Calculated properties

- hydroxyl-terminated β-Ga₂O₃(010), 5.8 terminal OH and 5.8 bridging OH per nm², reaction O-H* + O-Ga(NMe2)2* → (O)2Ga(NMe2)* + HNMe2 (later ligand exchange; following O-H* + Ga(NMe2)3 → O-Ga(NMe2)2* + HNMe2; the grafted Ga is bonded to one O and one OH of the surface), A = 1.37 nm² per surface cell: RPBE//r2SCAN+rVV10 (remark: not checked against measurements) reaction energy (to the separated products, at the best site found) -0.61 eV
- the reactant complex of the gas-phase oxidative addition MoCp2 + GeH4 → MoH(GeH3)Cp2, triplet: ωB97M-V//ωB97X-D3(BJ) (remark: not checked against measurements) enthalpy at 298 K relative to the separated reactants -9.9 kJ/mol
- amorphous In-Zn oxide (In:Zn = 1:1), O atom (bonded to 1 In and 3 Zn; 3.38 Å from the defect) at an O vacancy (charge +2; the missing O was bonded to 1 In and 2 Zn; nearest metals Zn at 2.0 Å, In at 2.1 Å, Zn at 2.4 Å, Zn at 3.4 Å and Zn at 3.4 Å): LAK on r2SCAN geometries (remark: such values missed their lab check; a learned potential made the glass; includes a lasting rearrangement of the glass; the sign means little, as η is near 1) quadrupole coupling C_Q of ¹⁷O 1.59 MHz
- activated complex of the insertion RhH(CO)₄(g) + SiF₂(g) → Rh(SiHF₂)(CO)₄(g), on the singlet surface: ωB97X-D3(BJ) magnitude of the imaginary frequency 340 cm-1, C-Si distance (additional bond between the two reactants) 2.15 Å, C-Si Mayer bond order (additional bond between the two reactants) 0.65, O-Si distance (additional bond between the two reactants) 3.01 Å, O-Si Mayer bond order (additional bond between the two reactants) 0.12, total Hirshfeld charge on the first reactant's atoms 0.06 e
- GaAlAs2 (P-4m2) with Se on 1.56% of the As sites (3.4×10²⁰ cm⁻³), ordered alloy, periodic array of neutral dopants, at the undoped r2SCAN lattice, no spin-orbit coupling: TASK on r2SCAN geometries (remark: not checked against measurements; the sampled k-points may miss some valleys) Fermi level above the conduction band edge (undoped host with as many electrons in jellium) 0.367 eV
- TaN (space group P-6m2), dissolved Be, rich limits set by the pure elements or spontaneous vacancies, ignoring other compounds: PBEsol on r2SCAN geometries (remark: not checked against measurements) equilibrium activation energy of diffusion as an interstitial, from its most stable site (Ta-rich) 4.36 eV, equilibrium activation energy of diffusion as an interstitial, from its most stable site (N-rich) 6.60 eV
- amorphous-phase TeO₂, reaction Te-O + NH3 → Te-NH2 + H-O of one molecule with one Te-O bond, a single typical 1.99 Å bond between the attacked Te (bound to 4 O) and the leaving O (bound to 2 Te, bond angle 123°): r2SCAN+rVV10 (remark: a learned potential made the glass; the attacked bond doesn't fully break) zero-point correction to the transition-state energy (relative to the free gas and the empty glass) 0.02 eV
- rutile GeO2 (space group P42/mnm), Cr on Ge's site, charge -1, spin 3/2, about D2h symmetry, nucleus: Ge with 6 O at 1.86 to 1.94 Å, 3.41 Å from the atom with the most spin, mean of 4 alike: r2SCAN on HSE06 geometries (remark: the isotropic part lacks core polarization) isotropic ⁷³Ge hyperfine coupling a -2.12 MHz, axial ⁷³Ge hyperfine coupling b (A∥ = a + 2b) -0.10 MHz
- amorphous indium zinc oxide with an atomic In:Zn ratio of 5:1, O atom (bonded to 4 In; 2.48 Å from the defect) at an O vacancy (charge +2; the missing O was bonded to 3 In; nearest metals In at 1.9 Å, In at 2.0 Å, In at 2.2 Å, In at 3.7 Å and In at 3.9 Å): LAK on r2SCAN geometries (remark: such values missed their lab check; a learned potential made the glass) quadrupole coupling C_Q of ¹⁷O 2.34 MHz
- RuO(OH)F₃ + H₂O → RuO(OH)₂F₂ + HF (gas-phase protonolysis): ωB97M-V//ωB97X-D3(BJ) Eckart tunneling factor at the highest transition state (100 °C) 1.3, Eckart tunneling factor at the highest transition state (200 °C) 1.2, Eckart tunneling factor at the highest transition state (300 °C) 1.1, Eckart tunneling factor at the highest transition state (400 °C) 1.1
- transfer of the cyclo-CCHCHCHCH ligand from the Ir adatom of Ir(cyclo-CCHCHCHCH)* to the Ir(111) surface: harmonic transition-state theory on optB88-vdW//rev-vdW-DF2 (remark: the same calculation in rev-vdW-DF2 missed its lab check on barriers; an adsorbate's ring lies on the surface, and has nearly left its metal) log10 of the forward rate constant in s⁻¹ (200 °C) 3.9, log10 of the forward rate constant in s⁻¹ (300 °C) 5.5, log10 of the forward rate constant in s⁻¹ (400 °C) 6.7
- gaseous RhH(SH)Cl3: PW6B95-D3(BJ)//ωB97X-D3(BJ) (remark: the singlet is spin-contaminated, so the true gap may be twice this; a species has a lower, rearranged form) energy of the singlet relative to the triplet 4.2 kJ/mol
- HfZrO₄ (space group Pc), C(O)–N(O) center, polar o-phase, (001)-layered Hf/Zr superlattice, q = 0, spin-1/2, sites: O with 2 Hf + 2 Zr at 2.19 Å on average, and O with 2 Hf + 2 Zr at 2.19 Å on average, ~C1 local symmetry: DD-PBE0 on HSE06 geometries net spin on all the C atoms 0.53 electrons, net spin on all the Hf atoms 0.16 electrons, net spin on all the N atoms 0.16 electrons, net spin on all the O atoms 0.14 electrons, net spin on all the Zr atoms 0.01 electrons
- reconstructed F-terminated a-Al₂O₃ surface, one impact of a neutral 5 eV H atom, incident along the surface normal, on a trajectory passing 1.32 Å from the F atom 0.7 Å above the top and 1.45 Å from the Al atom 0.5 Å below the top, substrate at 0 K, at the moment of maximum force on the projectile: PBEsol on r2SCAN geometries (remark: not checked against measurements; one trajectory, not a mean; a learned potential made the glass) potential energy (relative to the slab at rest and the projectile far away) 2.04 eV
- hydroxylated monoclinic ZrO₂ (-111) facet with 4.5 μ-OH groups per nm², C atom (bonded to 3 C) of intact adsorbed benzaldehyde, surface coverage 0.75 nm⁻²: r2SCAN ΔSCF on r2SCAN+rVV10 geometries (remark: not checked against measurements; a bond of the surface opens) core-level C 1s binding-energy shift (relative to C bonded to 3 C in gaseous benzaldehyde) -1.27 eV, initial-state part of the C 1s shift (relative to C bonded to 3 C in gaseous benzaldehyde) 0.03 eV, final-state (screening) part of the C 1s shift (relative to C bonded to 3 C in gaseous benzaldehyde) -1.30 eV
- Sr/Nb co-substituted Pca2₁ ZrO₂ (Sr on 3.12% of cation sites, Nb on 6.25% of cation sites), unstressed, one Zr₂₉Nb₂SrO₆₄ SQS, uniform polarization inversion, polar → tetragonal → reversed polar: r²SCAN (remark: not checked against measurements) switching barrier 32.7 meV per formula unit, energy of the reversed state relative to the start, with the dopants left in place -5.4 meV per formula unit, spontaneous polarization (half the charge switched along c) 51.1 μC/cm²